Calculated properties

r2SCAN+U predicts that the (011) surface of MoScO$_4$ (Pbcn) (outermost layer O, subsurface O and 2 O) has an outward relaxation of surface O atoms relative to the slab center of -0.01 Å.

DFT (r2SCAN) gives the (010) surface of Hf$_3$O$_3$N$_2$ (Cmcm) (outermost layer 2 O, subsurface 2 Hf) an outward relaxation of surface O atoms relative to the slab center of -0.04 Å.

r2SCAN+rVV10 predicts that the (110) surface of Al$_2$Sr$_5$As$_6$ (Pbam) (outermost layer Al, subsurface As) has an outward relaxation of surface Al atoms relative to the slab center of -0.48 Å.

DFT (r2SCAN) gives the (10$\bar{1}$1) surface of silver indium disulfide (R$\bar{3}$m) (outermost layer a half-occupied layer of Ag, subsurface S) an outward relaxation of surface Ag atoms relative to the slab center of -0.96 Å.

DFT (r2SCAN) gives the (001) surface of Sr5Sn3 (I4/mcm) (ending in half a plane of Sn over 2 Sr) an outward relaxation of surface Sn atoms relative to the slab center of -0.59 Å.

DFT (r2SCAN) gives the (010) surface of ZnBa$_2$Si$_2$O$_7$ (C2/c) (outermost layer 2 Ba, subsurface 2 O) an outward relaxation of surface Ba atoms relative to the slab center of -0.36 Å.

r2SCAN+rVV10 predicts that the (001) surface of Bi$_3$Ba$_6$O$_2$ (I4/mmm) (outermost layer Ba, subsurface Bi) has an outward relaxation of surface Ba atoms relative to the slab center of -0.06 Å.

r2SCAN+U+rVV10 predicts that the (010) surface of Tl2MnF5·H2O (Cmcm) (ending in O over 2 H, 2 F, 2 Tl and Mn2F6) has an outward relaxation of surface O atoms relative to the slab center of -0.15 Å.

DFT (r2SCAN) predicts that the (0001) surface of AgEuP (P6$_3$/mmc) (outermost layer a half-occupied layer of Eu, subsurface AgP) has an outward relaxation of surface Eu atoms relative to the slab center of -0.31 Å.

DFT (r2SCAN) predicts that the (111) surface of V3Te (Pm-3n) (ending in half a plane of V over Te) has an outward relaxation of surface V atoms relative to the slab center of -0.23 Å.

DFT (r2SCAN) predicts that the (001) surface of pyroxene-type GaBiO$_3$ (outermost layer a half-occupied layer of O, subsurface Ga) has an outward relaxation of surface O atoms relative to the slab center of -0.14 Å.

DFT (r2SCAN) gives the (111) surface of TaW (Fd-3m) (ending in Ta over W) an outward relaxation of surface Ta atoms relative to the slab center of -0.20 Å.

DFT (r2SCAN) gives the (0001) surface of rhombohedral YOF (R-3m) (ending in F over Y) an outward relaxation of surface F atoms relative to the slab center of -0.01 Å.

DFT (r2SCAN) predicts that the (100) surface of Y2PdAu (P21/m) (ending in 2 Y over PdAu) has an outward relaxation of surface Y atoms relative to the slab center of -0.11 Å.

DFT (r2SCAN) gives the (100) surface of Cu$_2$MgLa$_2$ (P4/mbm) (outermost layer a half-occupied layer of Mg, subsurface Cu) an outward relaxation of surface Mg atoms relative to the slab center of -0.29 Å.

DFT (r2SCAN) predicts that the (10$\bar{1}$4) surface of Ga$_5$Ba$_6$O (R$\bar{3}$c) (outermost layer Ba, subsurface Ba and 2 Ga) has an outward relaxation of surface Ba atoms relative to the slab center of -0.07 Å.